DFT (PBEsol) predicts that KAuH2 (R-3m) has a static dielectric constant of 5.5.
DFT (PBEsol) gives CsAg2RhF6 (R-3) a static dielectric constant of 7.0.
r2SCAN meta-GGA gives Cs2PbCl5Br (I4mm) a static dielectric constant of 6.2.
r2SCAN meta-GGA gives CaZrGe2O7 (C2) a static dielectric constant of 15.1.
r2SCAN meta-GGA gives PbZn3SeTe3 (Pmm2) (fixed PbCd3SeTe3 cell) a static dielectric constant of 15.1.
DFT (PBEsol) gives dilithium peroxide (P-6m2) a static dielectric constant of 10.0.
r2SCAN meta-GGA gives Zn4InGaO7 (P6_3/mmc) a static dielectric constant of 10.2.
r2SCAN+D3(BJ)-ATM predicts that SrSiTeO6 (P-6c2) (fixed BaSiTeO6 cell) has a static dielectric constant of 10.1.
DFT (PBEsol) predicts that NaIrS2 (P-3m1) (remark: doubtful) has a static dielectric constant of 12.3.
r2SCAN+D3(BJ)-ATM predicts that Na2Li2CaP2 (R-3m) has a static dielectric constant of 13.4.
DFT (PBEsol) gives RbGaGeBrCl5 (P1) a static dielectric constant of 13.6.
DFT (PBEsol) gives YLuNb2O8 (I-4) a static dielectric constant of 22.2.
r2SCAN meta-GGA gives Na2Ga2O2SSe (Pm) ((001)-plane biaxial strain: +2%) a static dielectric constant of 7.0.
r2SCAN meta-GGA gives CsHO (Cmc2_1) ((001)-plane biaxial strain: +3%) a static dielectric constant of 12.7.
r2SCAN meta-GGA predicts that LaAuO3 (Ama2) has a static dielectric constant of 13.6.
DFT (PBEsol) gives LiLa2AuO2Te2 (P-4m2) (remark: doubtful) a static dielectric constant of 20.7.
AM05 gives CsH2N (P2_1/m) a static dielectric constant of 12.8.
r2SCAN meta-GGA predicts that K2YBiSe2S2 (P2/m) has a static dielectric constant of 19.3.
r2SCAN meta-GGA predicts that BaSi6N8O (Imm2) ((001)-plane biaxial strain: -2.4%) has a static dielectric constant of 11.0.
DFT (PBEsol) gives BaSiTe3 (C2/m) (remark: doubtful) a static dielectric constant of 18.3.
DFT (PBEsol) predicts that Na2GaAlO4 (I-4) has a static dielectric constant of 7.1.
r2SCAN meta-GGA predicts that MgLaCuP2 (P3m1) ((11-20)-plane biaxial strain: -2.4%) has a static dielectric constant of 18.9.
r2SCAN meta-GGA predicts that Zn6ZrO8 (Fm-3m) has a static dielectric constant of 26.8.
DFT (PBEsol) gives strontium hexafluoroplumbate(IV) (R-3) (strained +2.25% in shear between [1-100] and [11-20]) (remark: doubtful: the cells may differ in a second way, such as a distortion that only some of them made, so their differences needn't come from the stated change) a static dielectric constant of 5.3.
DFT (PBEsol) predicts that AgPbTeF (P4/nmm) (under an applied pressure of 1.5 GPa) has a static dielectric constant of 50.3.
r2SCAN meta-GGA predicts that Ca2Sn3O8 (C2/m) (+2% uniaxial strain along [010], other dimensions held) has a static dielectric constant of 9.4.
DFT (PBEsol) gives Mg2In2O5 (R3m) (under uniaxial strain of -1.5% in the [0001] direction) a static dielectric constant of 13.7.
r2SCAN meta-GGA gives Ga3AlPAs3 (Pmm2) (under uniaxial strain of +0.75% in the [010] direction) a static dielectric constant of 12.2.
DFT (PBEsol) gives Mg2CdZnTe4 (I-4) a static dielectric constant of 9.6.
DFT (PBEsol) predicts that LiZnSeCl (R3m) has a static dielectric constant of 7.2.
r2SCAN+D3(BJ)-ATM gives SrCa3Te3S (Amm2) a static dielectric constant of 12.5.
r2SCAN meta-GGA gives MgZn2PBr3 (Pm) a static dielectric constant of 7.6.